Within r²SCAN, ZnPt<sub>2</sub>RhMg<sub>2</sub>Y<sub>3</sub> (Amm2) is found to have a theoretical band gap of 0.00 eV.
HfCu<sub>2</sub>Se<sub>2</sub>S (C2/m) was studied in HSE, where its theoretical band gap equals 1.42 eV.
Fe<sub>3</sub>TeO<sub>8</sub> (P2) was studied in HSE, where its theoretical band gap equals 1.17 eV.
Within HSE, MnGe<sub>2</sub>I<sub>6</sub> (P-31m) is found to have a theoretical band gap of 3.03 eV.
Within r²SCAN, Sn<sub>3</sub>AuMg<sub>4</sub> (P4/mmm) is found to have a theoretical band gap of 0.00 eV.
TiTl<sub>4</sub>S<sub>4</sub> (P2<sub>1</sub>/c) was studied in HSE, where its theoretical band gap equals 2.94 eV.
Within r²SCAN, Ga<sub>2</sub>ZnCuCa (I-4m2) is found to have a theoretical band gap of 0.00 eV.
Sr<sub>2</sub>Ge (Fm-3m) was studied in r²SCAN, where its theoretical band gap equals 0.56 eV.
Within HSE, TiFe<sub>2</sub>O<sub>5</sub> (Cmc2<sub>1</sub>) is found to have a theoretical band gap of 3.69 eV. Experiment gives TiFe2O5 (Cmcm) a band gap of 2.2 eV (n-type).
AgTlTeF<sub>6</sub> (P3) was studied in HSE, where its theoretical band gap equals 4.70 eV.
Within HSE, C<sub>24</sub>H<sub>22</sub>Br<sub>6</sub>N<sub>4</sub>O<sub>2</sub>Pt (P-1) is found to have a theoretical band gap of 2.96 eV.
Within HSE, ScMnO<sub>3</sub> (P2<sub>1</sub>/c) is found to have a theoretical band gap of 2.45 eV.
Cu<sub>2</sub>Pt<sub>7</sub>La<sub>3</sub> (R-3m) was studied in r²SCAN, where its theoretical band gap equals 0.00 eV.
LaPb<sub>2</sub>SbO<sub>6</sub> (R-3) was studied in HSE, where its theoretical band gap equals 4.00 eV.
Within HSE, NaCl-type HgSe is found to have a theoretical band gap of 0.00 eV. Measurements on HgSe (F-43m) find a band gap of 0.0 eV (zero-gap material).
(N2H6)(HPO3F)2 (C2/c) was studied in HSE, where its theoretical band gap equals 7.72 eV.